compound & space group & system & method & remark & result \\
\hline
alpha-Al2O3 & R-3c & Mg on Al's site next to interstitial H, charge +2, spin 1, about C1 symmetry, nucleus: Al with 6 O at 1.83 to 2.01 Å, 1.99 Å from the atom with the most spin & HSE06 & - & ²⁷Al quadrupolar coupling constant 5.54 MHz; asymmetry of the EFG tensor 0.23; atomic spin population (Voronoi partitioning) -0.010 electrons; integrated s spin density inside the atomic PAW sphere -0.003 electrons; spin-up minus spin-down p occupation in the atom's PAW sphere -0.006 electrons; integrated d spin density inside the atomic PAW sphere -0.003 electrons \\
wurtzite AlN & - & H–C defect pair (H$_{i}$–C$_{N}$), charge -1, spin 1/2, about Cs symmetry, nucleus: Al with 3 N at 1.90 to 1.92 Å and 1 C at 1.92 Å, 3.64 Å from the atom with the most spin & r2SCAN on HSE06 geometries & this charge is never the stable one & ²⁷Al quadrupolar coupling constant -5.27 MHz; atomic spin population (Voronoi partitioning) 0.067 electrons \\